Calculated properties

Crystal  Case  Functional  IAO charge on Ba [e]  q_IAO(NO₃ ligand) [e]  Mean q_IAO per H₂O ligand [e]  max q_IAO(H) [e]
[Ba(NO₃)(H₂O)₈]⁺ in aqueous solution  capped square antiprismatic, singlet, ligand bound by 1 O; ligand, in any protonation state: nitrate  ωB97M-V/SMD//B3LYP-D4 with no outer waters  1.82  -0.89  0.01  0.421